* intergranular diffusion of N along the Σ9 (114)[1-10] symmetric tilt boundary in bcc Mo: DFT-PBEsol (remark: the same calculation in r2SCAN missed its lab check) segregation energy from its most stable site in bulk Mo (negative if bound) -2.26 eV